Computed values

Ag3In intermetallic (C2/m, no. 12), Ga on the In site (Ga_In), 1 in 8 / r2SCAN meta-GGA / unit cell dimension a: 5.893 Å / unit-cell parameter b: 5.893 Å / lattice parameter c: 8.863 Å / average bond length at the dopant site (12 nearest neighbors): 2.910 Å / ΔV/V (per-atom volumes): -0.927 %